Computed values

At the r²SCAN level, K3RbBeAs2 (space group R3m) shows a mean atomic volume of 35.4 Å^3/atom. According to GGA-PBEsol, NaMnSe2 (space group I-4m2) has a net spin moment of 1.00 μ_B/atom.